We ran r2SCAN on H diffusion along the Σ11 (113)[1-10] symmetric tilt grain boundary in bcc Mo (remark: this method missed its lab check) and found that its interstitial H migration energy along [1-10] is 0.31 eV and its interstitial H migration energy along [33-2] is 1.16 eV. When H diffusion in bulk hcp Ti is calculated with RPBE (remark: the same calculation in r2SCAN missed its lab check), the diffusion barrier of interstitial H is 0.47 eV. When H grain-boundary diffusion in the (10-13)[1-210] symmetric tilt GB of HCP Ru is calculated with PBEsol (remark: the same calculation in r2SCAN missed its lab check), the interstitial H migration energy along [1-210] is 0.50 eV and the interstitial H migration energy along [30-3-2] is 1.01 eV. We ran r2SCAN+rVV10 on H diffusion along the coincidence interface of Rh(111) with two sheets of graphene (commensurate 13:16 surface cells, θ = 13.9°, ε(graphene) = -1.6%, -1.6%) (remark: the same calculation in r2SCAN missed its lab check; an idealized interface) and found that its interstitial H migration energy along [-101] is 0.20 eV and its interstitial H migration energy along [1-21] is 0.20 eV.